Simulation summary

With rev-vdW-DF2//r2SCAN+rVV10, we obtain for the etch step (*O)SiF3 + HF(g) + NH3(g) → *OH + NH3(g) + SiF4(g) (HF breaking the last Si-O back bond, with NH3 as the proton's relay) on (101)-oriented α-cristobalite SiO2 with 4.9 single surface silanol groups per square nanometer (in-plane cell area of 1.63 nm²) (remark: not checked against measurements; a proton is already shared or passed in the adsorbed state) a co-adsorption energy of both molecules before reaction (negative if bound) of -1.78 eV. Calculations on a shorted capacitor of polar (Pca21) Hf0.5Zr0.5O2 (001) on Ti-ended TiN(111) and under Ir(111) (8 cation planes thick, ordered alloy, rock-salt TiN and fcc Ir strained to fit the film, abrupt single-domain model, polarization counted from cubic fluorite, polarized toward the top interface) with PBEsol on r2SCAN+rVV10 geometries (remark: not checked against measurements; the top electrode is strained by up to 6.9%) yield an out-of-plane electric field in the film (negative if it opposes the polarization) of 9.4 MV/cm. With HSE06-D3(BJ)//r2SCAN+rVV10, we obtain for the etch step *Ta + *OH + HF(g) + NH3(g) → *Ta-F + H2O(g) + NH3(g) (HF turning OH into H2O, with NH3 as the proton's relay) on amorphous Ta2O5 with 4.7 OH per nm² (at a site with one Ta that starts bonded to O at 1.88, O at 1.89, O at 1.90, O at 1.91 and O at 2.05 Å, 1.27 nm² cell) (remark: one patch of a glass that a learned potential made; the surface is metastable, as it has a lower form) a computed gap of the thin slab with its surface states (before the step) of 4.80 eV, a highest occupied level of the slab (before the step, relative to vacuum) of -7.42 eV, a lowest unoccupied level of the slab (before the step, relative to vacuum) of -2.62 eV, a computed gap of the thin slab with its surface states (after the step, with any gaseous product gone) of 4.78 eV, a highest occupied level of the slab (after the step, with any gaseous product gone, relative to vacuum) of -7.83 eV and a lowest unoccupied level of the slab (after the step, with any gaseous product gone, relative to vacuum) of -3.05 eV. With PBEsol ΔSCF on r2SCAN+rVV10 geometries, we obtain for an N atom (bonded to 2 H and C, and to Ti of the surface) of intact adsorbed aniline on hydroxylated anatase TiO2(001), with 4.7 terminal OH per nm² (coverage 0.78 per nm²) (remark: not checked against measurements; the real surface's full reconstruction is left out) a core-level N 1s binding-energy shift (relative to N bonded to 2 H and C in gaseous aniline) of 0.30 eV.